Within vdW-DF3-opt1, Nb2VMo (F-43m, no. 216) is found to have a DOS within ~0.2 eV of E_F of 1.202 states/eV per atom and an average electron speed at the Fermi level of 4.897 10⁵ m/s.

Within MS0, the (100) surface of TaIr5 (Cmmm) (5.8 Å film) is found to have a DOS within ~0.2 eV of E_F of 1.179 states/eV per atom.

A neutral Hf-on-Co antisite defect (site 4 of 4) in Mg3HfCo8 (P3m1, no. 156) (36 atoms per supercell) was studied in r2SCAN+rVV10, where its DOS within ~0.4 eV of E_F equals 0.772 states/eV per atom, its spin polarization near E_F equals -48.74 %, its cell spin magnetic moment equals 33.34 μB and its maximum local spin moment equals 1.844 μB.

the WPt2 (001) surface (Cmcm, no. 63) (t_film = 11.3 Å) was studied in PBEsol, where its γ_surf equals 2.29 J m-2.

A S dopant on an O site in Sr2CuO2Cl (R-3m, no. 166) (1 of 8 replaced) was studied in HSE06, where its theoretical maximum gap around the Fermi energy equals 4.024 eV and its theoretical energy of the lowest unoccupied state relative to the highest occupied state equals 4.024 eV.

Within HSE06, Cu substituting for Au in Pd2AuGa2 (P4/mbm) (1 in 6) (remark: doubtful: it includes the strain energy of another functional's geometry) is found to have a ΔE_sub of 0.24 eV.

Within PET-OMat-S (machine-learned potential), a neutral Ir monovacancy in IrCuAl6 (P4/mmm, no. 123) (32 atoms per supercell, pure elements as reference) is found to have an energy of formation of 2.25 eV.

A neutral P-on-Ag antisite defect in a sheet of Ag2CdP2S6 (33 atoms per supercell, pure elements as reference) was studied in LDA (remark: doubtful: it includes the strain energy of another functional's geometry), where its energy of formation equals 2.05 eV.

Within r2SCAN, a Ti dopant on a Hf site in Co2HfSi2 (I4/mmm, no. 139) (1 of 5 replaced) is found to have a ΔE_sub of 0.73 eV.

Within PBEsol, Nb2TiVS2O6 (Amm2, no. 38) is found to have a theoretical E_g of 0.00 eV.

Within PBEsol, ZrNi5B2 (Immm, no. 71) is found to have a Debye temperature from elastic wave velocities of 577.6 K.

The (100) surface of Mg3PdCu (Cmcm) (6.7 Å film) was studied in HSE06 (remark: doubtful: it includes the strain energy of another functional's geometry), where its γ_surf equals 0.98 J m-2.